With r²SCAN, we obtain for an In atom (neighbours O at 2.07, 2.09, 2.10, 2.10 and 2.24 Å; nearest metal Zn at 3.10 Å) in amorphous InGaZnO4 (cooled at 3 K/ps) (defect-free, quenched sample 2) (remark: not checked against measurements; a learned potential made the glass) an initial-state In 1s binding-energy shift (relative to its element's mean in the defect-free film) of -0.07 eV.